Calculated properties

When LiI [P63/mmc] is calculated with vdW-DF-C09, the bulk modulus B is 25 GPa. Experimentally, LiI (rocksalt, Fm-3m) has a bulk modulus of 19.2 GPa (298 K, room-temperature data).
We ran DFT (PBEsol) on monoclinic Hf3Zr2Co2 [C2/m] and found that its formation enthalpy is -0.28 eV/atom.